wurtzite ZnTe [P63mc] by r2SCAN+rVV10 => maximum thickness-mode coupling k_t² for longitudinal bulk acoustic waves 0.1 %, maximum longitudinal piezoelectric strain coefficient 1.04 pC/N, piezoelectric coefficient e_33 along the direction of its maximum 0.10 C/m², maximum e31,f 0.02 C/m², largest g_33 over all crystal orientations 11.4 mV m/N, maximum energy harvesting figure of merit e31,f²/ε 0.0 GPa
Mg4MnS5 [I-4] by r2SCAN+rVV10, with HSE06's ε∞ => maximum thickness-mode coupling k_t² for longitudinal bulk acoustic waves 2.1 %, largest g_33 over all crystal orientations 97.8 mV m/N, maximum energy harvesting figure of merit e31,f²/ε 1.8 GPa, largest squared coupling factor of the thickness-shear mode 5.1 %
ZnO [F-43m] by r2SCAN+rVV10 => maximum thickness-mode coupling k_t² for longitudinal bulk acoustic waves 5.5 %, maximum longitudinal piezoelectric strain coefficient 8.19 pC/N, piezoelectric coefficient e_33 along the direction of its maximum 1.06 C/m², maximum e31,f 1.02 C/m², largest g_33 over all crystal orientations 87.6 mV m/N, maximum energy harvesting figure of merit e31,f²/ε 12.3 GPa
Ca2FeAlO5 [Ima2] by r2SCAN+U, with HSE06's ε∞ => maximum thickness-mode coupling k_t² for longitudinal bulk acoustic waves 0.8 %, largest g_33 over all crystal orientations 22.9 mV m/N, maximum energy harvesting figure of merit e31,f²/ε 4.8 GPa, largest squared coupling factor of the thickness-shear mode 2.6 %
AgGaTe2 [I-42d] by r2SCAN+rVV10 => maximum thickness-mode coupling k_t² for longitudinal bulk acoustic waves 0.0 %, maximum longitudinal piezoelectric strain coefficient 0.8 pC/N, piezoelectric coefficient e_33 along the direction of its maximum 0.04 C/m², maximum e31,f 0.09 C/m², largest g_33 over all crystal orientations 7.4 mV m/N, maximum energy harvesting figure of merit e31,f²/ε 0.1 GPa
Sr2BeSi2O7 [P-42_1m] by r2SCAN => maximum thickness-mode coupling k_t² for longitudinal bulk acoustic waves 0.9 %, maximum longitudinal piezoelectric strain coefficient 3.0 pC/N, piezoelectric coefficient e_33 along the direction of its maximum 0.35 C/m², maximum e31,f 0.43 C/m², largest g_33 over all crystal orientations 43.7 mV m/N, maximum energy harvesting figure of merit e31,f²/ε 2.7 GPa
MgZnO2 [P3m1] by r2SCAN => maximum thickness-mode coupling k_t² for longitudinal bulk acoustic waves 15.9 %, maximum longitudinal piezoelectric strain coefficient 16.4 pC/N, piezoelectric coefficient e_33 along the direction of its maximum 1.51 C/m², maximum e31,f 1.47 C/m², largest g_33 over all crystal orientations 163.7 mV m/N, maximum energy harvesting figure of merit e31,f²/ε 27.1 GPa
Zn(N3)2 [C2] by r2SCAN => maximum thickness-mode coupling k_t² for longitudinal bulk acoustic waves 5.04 %, maximum longitudinal piezoelectric strain coefficient 20.2 pC/N, piezoelectric coefficient e_33 along the direction of its maximum 0.26 C/m², maximum e31,f 0.37 C/m², largest g_33 over all crystal orientations 425.7 mV m/N, maximum energy harvesting figure of merit e31,f²/ε 3.4 GPa
BiTeO4 [Cc] by r2SCAN+rVV10 => maximum thickness-mode coupling k_t² for longitudinal bulk acoustic waves 11.1 %, maximum longitudinal piezoelectric strain coefficient 29.83 pC/N, piezoelectric coefficient e_33 along the direction of its maximum 2.86 C/m², maximum e31,f 3.53 C/m², largest g_33 over all crystal orientations 75.8 mV m/N, maximum energy harvesting figure of merit e31,f²/ε 32.5 GPa
Ca4MnS5 [I-4] by r2SCAN+rVV10, with HSE06's ε∞ => maximum thickness-mode coupling k_t² for longitudinal bulk acoustic waves 4.3 %, largest g_33 over all crystal orientations 238.2 mV m/N, maximum energy harvesting figure of merit e31,f²/ε 3.5 GPa, largest squared coupling factor of the thickness-shear mode 15.4 %
Zn3MnS4 [I-42m] by r2SCAN+rVV10, with HSE06's ε∞ => maximum thickness-mode coupling k_t² for longitudinal bulk acoustic waves 0.4 %, largest g_33 over all crystal orientations 34.8 mV m/N, maximum energy harvesting figure of merit e31,f²/ε 0.5 GPa, largest squared coupling factor of the thickness-shear mode 1.1 %
ScGaO3 [P6_3cm] by r2SCAN => maximum thickness-mode coupling k_t² for longitudinal bulk acoustic waves 0.7 %, maximum longitudinal piezoelectric strain coefficient 2.5 pC/N, piezoelectric coefficient e_33 along the direction of its maximum 0.57 C/m², maximum e31,f 0.29 C/m², largest g_33 over all crystal orientations 18.0 mV m/N, maximum energy harvesting figure of merit e31,f²/ε 0.7 GPa